Calculated properties

With PBEsol, we obtain for PtCo2Ir2Al5 (Cm) a volume of 13 Å³ per atom.